At the GGA-PBEsol level, ZrO2:Gd (Pca2₁, 6.25% cation-site substitution, 1.56% of O sites vacant for charge balance) ((111) thin film, -1% epitaxial strain, one Zr30Gd2O63 SQS supercell, lowest unconstrained path found for ferroelectric switching of 32 f.u.) (remark: not checked against measurements) shows a polarization reversal barrier of 17.4 meV per formula unit.
At the HSE06 on r2SCAN geometries level, a Ga atom (neighbours O at 1.86, 1.88 and 1.90 Å; H at 1.56 Å; nearest metal Ga at 2.90 Å; 1.56 Å from the defect) at an O vacancy holding two H (charge 0; as two H on metals; the missing O was bonded to 3 Ga; nearest metals Ga at 1.7 Å, Ga at 1.9 Å, Ga at 2.1 Å, Ga at 2.9 Å and Ga at 3.2 Å) in Ga2O3 in the amorphous phase (remark: such values missed their lab check; a learned potential made the glass) shows a gallium-71 quadrupolar coupling C_Q of 30.3 MHz and an asymmetry ηQ of the quadrupole coupling tensor of 0.09.